Computed values

formula; space group; case; method; remark; result; measured
KLiBi2O6; R32; -; GGA-PBEsol; -; lowest zone-center optical phonon frequency (negative if imaginary) -179.0 cm-1; -
Rb3Mn2CoF9; P63/mmc; -; PBE+U; -; "a-axis length 6.103 angstrom; c-axis length 14.98 angstrom"; -
HfTi3O8; Cmmm; +1% [100] uniaxial strain; GGA-PBE; -; "a-axis length 6.688 angstrom; b 6.672 angstrom; c-axis length 6.056 angstrom; density 5.531 g/cc; average nearest-neighbor distance 1.975 angstrom; min. Ti–1NN distance 1.958 angstrom"; -
rutile SnO2; P4_2/mnm; +2.4% isotropic strain within the (001) plane; HSE06@PBE; -; computed minimum vertical band gap 2.486 eV; unstrained SnO2 (rutile, P42/mnm): band gap 3.6 eV (direct, low temperature)
Ta2NbMoP4; P3m1; -; WC; -; mean atomic volume 15.3 Å³/atom; -
NbTaN2; P-3m1; lattice fixed to that of HfTaN2; GGA-PBE; -; "electronic DOS in a window of about ±0.2 eV centered on the Fermi energy 0.361 states/eV per atom; Fermi-surface average of vF 3.841 10⁵ m/s"; -
V2N3; P-3m1; -; PET-OMat-S (machine-learned potential); -; mean atomic volume 8.5 Å³/atom; -
YLiSi; P-62m; -; PET-OMat-S (machine-learned potential); -; mean atomic volume 20.1 Å³/atom; -
Ta3Nb3As2P4; Cm; -2% biaxial strain in the (001) plane; GGA-PBE; -; "electronic DOS in a window of about ±0.4 eV centered on the Fermi energy 0.224 states/eV per atom; E_strain 12.38 meV per atom; average in-plane normal stress (+ tensile, − compressive) -6.071 GPa"; -
LiLaVO4; P4/nmm; no spin; GGA-PBE; doubtful; electronic DOS in a window of about ±0.4 eV centered on the Fermi energy 0.471 states/eV per atom; -
Li16Sb2N8O; R-3; -; GGA-PBEsol; -; average electron effective mass 0.41 mₑ; -
delta-HfN; -; -; rVV10; without LO-TO splitting; highest-frequency Γ mode without LO–TO splitting 475 cm-1; -